First-principles data

With r²SCAN+rVV10//rev-vdW-DF2, we obtain for Al(CH3)3 adsorbed on Al/Co-terminated CoAl(110) precovered with 6.6 CH3 per nm² (0.91 nm² cell) (remark: the same calculation in rev-vdW-DF2 missed its lab check on clean surfaces; the slab's lower magnetic state isn't used) an adsorbate binding energy (negative = attractive) of -0.56 eV.